DFT results

1. hexagonal GaN (P63mc) with Ti substituting for 2.78% of the Ga atoms (1.2×10²¹ cm⁻³), periodic array of neutral dopants, at the undoped r2SCAN lattice, site symmetry m, no spin-orbit coupling: r²SCAN (remark: not checked against measurements; another form is close in energy, and other methods may prefer it; dopant states pin the Fermi level, so the carrier count is an estimate) centroid of the third-lowest spin-majority Ti d resonance in the CB relative to E_VBM 4.37 eV, bottom of the third-lowest majority-spin Ti d level in the conduction band (above the valence band edge) 3.86 eV, top of the third-lowest majority-spin Ti d level in the conduction band (above the valence band edge) 4.82 eV, occupation of the third-lowest majority-spin Ti d level in the CB 0.0 %, share on Ti of the third-lowest majority-spin Ti d level in the conduction band 51 %